Calculated properties

Formula  Space group  System  Theory  Result
Hf$_{2}$Ti$_{2}$NbN$_{5}$  Cm, No. 8  uniaxial strain ε = -1% along [001]  PBE  density of states within about 0.2 eV of the Fermi level 0.309 states/eV per atom
CoNiAl$_{2}$  P4/mmm, No. 123  +4.5% shear deformation between [100] and [001]  r²SCAN  density of states within about 0.2 eV of the Fermi level 0.343 states/eV per atom; mean Fermi velocity 6.462 10⁵ m/s; spin polarisation near the Fermi level 21.37 %; largest spin moment on one atom 0.776 μB